According to N12, L12 Co₃Nb has a density of states within about 0.2 eV of the Fermi level of 0.999 states/eV per atom and a mean Fermi velocity of 2.591 10⁵ m/s.

According to LDA, HfNiRuZr (P4mm) has a density of states within about 0.2 eV of the Fermi level of 0.765 states/eV per atom and a mean Fermi velocity of 3.729 10⁵ m/s.

At the PET-OMAD-S (machine-learned potential) level, GeRuTa (P6̄m2) shows a volume of 15.0 Å³/atom.

At the rev-vdW-DF2 level, ReWSe4 (P-3m1) shows a density of 9.332 g/cm³, a mean distance to the nearest neighbour of 2.538 Å, a lattice constant a of 3.300 Å, a lattice constant c of 25.89 Å and a mean distance from the Se site to its 3 nearest neighbours of 2.541 Å.

At the r2SCAN level, potassium carbodiimide (I4/mmm) (remark: doubtful) shows a hole mass (harmonic mean over directions) of 6.698 m_e.

According to TASK, V2SSe3 (Pmn21) has a spin polarisation near the Fermi level of 81.39 % and a largest spin moment on one atom of 1.505 μB.

According to HSE12, IrNi6Cu (P4/mmm) has a theoretical band gap of 0.00 eV.

According to MEAM (force field), CoNi₇ (R3̄m) (remark: doubtful: the cell is unstable against strain in DFT) has an elastic constant C11 of 317.8 GPa, an elastic constant C12 of 153.9 GPa, an elastic constant C13 of 83.58 GPa, an elastic constant C33 of 394.5 GPa and an elastic constant C44 of 10.58 GPa.

According to SCAN, Lu3InC (Pm-3m) has a volume of 21.2 Å³/atom.

At the WC level, NaAlO2 (P63/mmc) shows a volume of 11.4 Å³/atom.

At the r2SCAN level, Y3IrAl3SnGe (P-6) (+1.5% uniaxial strain along [11-20], other dimensions held) shows a mean distance to the nearest neighbour of 2.777 Å, a shortest distance from Ge to its first shell of neighbours of 2.825 Å and a longest distance from Ge to its first shell of neighbours of 3.006 Å.

According to r2SCAN, Hf₂N₄VZr (Pmmm) (on the lattice of Hf2ZrTiN4) has a net magnetic moment of 0.27 μB/atom.

According to rVV10, GaHf₄V₃ (Pmmm) (remark: doubtful) has a density of states within about 0.2 eV of the Fermi level of 1.298 states/eV per atom, a spin polarisation near the Fermi level of -18.79 %, a shear modulus (Hill average) of 43.00 GPa, a Young's modulus (Hill average) of 114.5 GPa, a largest spin moment on one atom of 1.597 μB and a magnetocrystalline anisotropy (positive for an easy axis) of -0.057 meV/atom.

At the PBEsol level, WPdSi (Pnma) shows a volume of 14.1 Å³/atom.

At the PET-OMAD-S (machine-learned potential) level, In4Ga2P3As3 (P3m1) shows an elastic constant C44 of 25.61 GPa, a Poisson's ratio (Hill average) of 0.293, a Vickers hardness (empirical estimate) of 4.460 GPa, a longitudinal speed of sound in a polycrystal of 4.458 km/s, a transverse speed of sound in a polycrystal of 2.413 km/s and an elastic Debye temperature of 274.2 K.

At the r2SCAN level, Al₆As₇B (R3m) (+0.75% biaxial strain in the (0001) plane) shows a volume of 21.9 Å³/atom.

At the PBEsol level, cubic lanthanum aluminum oxide (+2% biaxial strain in the (001) plane, other dimensions held) shows an energy relative to the unstrained cell of 12.44 meV/atom and a mean in-plane stress, positive in tension of 8.849 GPa.

At the rSCAN level, TeTi₇ (Fm3̄m) (at 12 GPa) shows a density of states within about 0.2 eV of the Fermi level of 1.145 states/eV per atom.

At the PBEsol level, zinc metastannate (R32) shows a volume of 11.4 Å³/atom.

According to PBEsol, SeSn₃Te₂ (R32) has a density of 6.556 g/cm³, a mean distance to the nearest neighbour of 3.072 Å, a lattice constant a of 7.060 Å, a lattice constant c of 12.15 Å and a mean distance from the Sn site to its 6 nearest neighbours of 3.110 Å.

According to rVV10, Ca₆Cl₆O₂S (P3̄1m) has an elastic constant C13 of 14.47 GPa, an elastic constant C33 of 36.32 GPa, an elastic constant C44 of 8.67 GPa and a Poisson's ratio (Hill average) of 0.295.

At the HSE06 level, GaRu₂Zn (I4/mmm) shows a theoretical band gap of 0.00 eV.

According to HSE06, brownmillerite In₂O₅Sr₂ (-1.6% biaxial strain in the (100) plane) has a theoretical band gap of 2.24 eV.

At the HSE06 level, ε-nickel nitride (+2% biaxial strain in the (10-10) plane) shows a volume of 9.8 Å³/atom.